Computed values

Compound	Symmetry	Functional	Remark	Formation energy per atom [eV/atom]
Ti2SiGe	C2/m	rSCAN	-	-0.50
AlGa5PAs2Sb3	Pm	PBE	-	-0.24
TiAlAs	Fdd2	PBE	-	-0.55
Mg2VBr6	P-31m	LAK	doubtful: it includes the strain energy of another functional's geometry	-1.67